First-principles data

A Ga atom (bonded to 4 O at 1.81 to 1.91 Å) (the lower in coupling of 2 such) in amorphous In-Ga oxide (In:Ga = 3:1) (defect-free, quenched sample 2) was studied in HSE06 on r2SCAN geometries (remark: such values missed their lab check; a learned potential made the glass), where its ⁷¹Ga quadrupole coupling C_Q (eQV_zz/h) equals 14.0 MHz.
the bond-breaking step that turns adsorbed AlH(CH3)2Cl into adsorbed Al(CH3)2Cl plus hydrogen adatom on Al/Ir-terminated IrAl(110) was studied in r2SCAN+rVV10//rev-vdW-DF2 (remark: the same calculation in rev-vdW-DF2 missed its lab check; a bond is so stretched that an adsorbate may be little more than its pieces), where its activation energy (Ea) relative to the adsorbed reactant state equals 0.15 eV.
The band of the Ga-N stretch of NH2 bonded to Ga (mixed with the antisymmetric Ga-N stretch of NH bonded to three Ga; skeletal bend at NH bonded to three Ga; 6 modes per cell) on GaN(10-10) surface with each top-layer Ga capped by one NH2 and each top-layer N by one H (1.0 nm² cell) was studied in PBEsol, where its mean bond length ⟨r⟩ of the stretching bonds equals 1.894 angstrom.
Within ωB97M-V//r2SCAN+rVV10, the reaction Al* + 3 F* + CO(g) → Al vacancy + AlF3(CO)(g) at a top Al atom (originally bonded to 3 O and 3 F) on surface-fluorinated α-Al2O3(0001), 15.3 F nm⁻² (1.37 nm² cell) (remark: not checked against measurements) is found to have an overall reaction energy per removed atom of 4.05 eV.
Within r2SCAN+rVV10, wurtzite GaN with 4.17% Gd on the cation sublattice (stress-free, one quasi-random Ga46Gd2N48 cell, single domain) (remark: not checked against measurements) is found to have a C11 of 340 GPa, a C12 of 135 GPa, a C13 of 104 GPa, a C33 of 369 GPa and a C44 of 89 GPa.
MoO2Cl2 adsorbed on a full inhibitor layer of butanethiol (bound by BuSH + OH* → C4H9S* + H2O; 4.1 per nm²), less one molecule per cell, on amorphous WO3, OH coverage 4.1 nm⁻² (native WOx model) (1.46 nm² cell) was studied in transition-state theory on optB88-vdW//r2SCAN+rVV10 (remark: not checked against measurements; one patch of a glass that a learned potential made; with estimated vibrations), where its Arrhenius activation energy of molecular desorption at 400 °C equals 0.96 eV, its lg(k_des/s⁻¹), molecular desorption, T = 250 °C equals 8.7, its lg(k_des/s⁻¹), molecular desorption, T = 400 °C equals 10.8 and its lg(k_des/s⁻¹), molecular desorption, T = 550 °C equals 12.1.
Within ωB97M-V//ωB97X-D3(BJ), gaseous MoO2HCl (name: chlorohydridodioxomolybdenum) is found to have an E(cation, rearranged minimum) − E(cation, neutral geometry) of -3.37 eV and an E(anion//anion) − E(anion//neutral) of -0.54 eV.
gaseous SiF2ClI (name: chlorodifluoroiodosilane) was studied in ωB97M-V//ωB97X-D3(BJ) (remark: not checked against measurements), where its EA (adiabatic) equals 0.98 eV and its VDE (anion) equals 2.74 eV.
Within r2SCAN-D4//PBE0-D3(BJ), the gas-phase reaction Sb(SiMe3)3 → Sb(SiMe3)2 + SiMe3 is found to have a BDE at 298 K of 248.8 kJ/mol.
Within RPBE, the Σ29 (423)[11-2] symmetric tilt grain boundary in fcc Ag (remark: not checked against measurements) is found to have a W_sep of 0.86 J m⁻².
Within HSE06 ΔSCF on r2SCAN+rVV10 geometries, an O atom (bonded to Mo) of intact adsorbed MoO2Cl2 on fluorinated monoclinic HfO2(001), with 7.6 bridging F per nm² (coverage 0.95 per nm²) (remark: its lab check passed, but had no case like this; one of several forms of this termination; the surface is metastable, as it has a lower form; partly dissociated, with a bond stretched by over 18%) is found to have an O 1s binding energy (referenced to the vacuum level of the adsorbate-free surface, calibrated to one measured line) of 537.53 eV and an O 1s core-level shift with respect to the substrate line of 1.05 eV.
The reaction Hf(PMe3)* + PMe3(g) → Hf(PMe3)2* at the added Hf atom (originally bonded to 6 F) on HfF4(100) with one added HfF4 unit (1.52 nm² cell) was studied in rev-vdW-DF2//r2SCAN+rVV10 (remark: not checked against measurements; a state may be metastable), where its ΔE_rxn for the ligand-uptake step equals -1.12 eV.